First-principles data

TASK predicts that an O vacancy with added 2 H near the interface of monoclinic HfO2(001) on amorphous SiO2 (0.2 Å into the monoclinic HfO2 from interface 1) (remark: one site in one model; a metastable level in HSE06; a nearby site is lower; a lower state of another sort isn't counted; includes a wider rearrangement of the stack; the same calculation in HSE06 missed its lab check) has a (+2/+1) charge transition level above the VBM of monoclinic HfO2 of 4.25 eV.